We ran r2SCAN+rVV10 on tetragonal (P42/nmc) HfO2 with uncompensated O vacancies on 3.12% of the O sites (lattice-matched to the (001) plane of the polar phase at -2% biaxial strain, in its own lowest-energy orientation, Hf32O62 supercell) and found that its average Z*_Born(Hf) is 5.19 e and its average Z*_Born(O) is -2.68 e. When HfO2 in the polar orthorhombic Pca2_1 phase ((111) thin film under -3% biaxial strain) is calculated with r2SCAN+rVV10, the average Z*_Born(Hf) is 5.21 e and the average Z*_Born(O) is -2.60 e.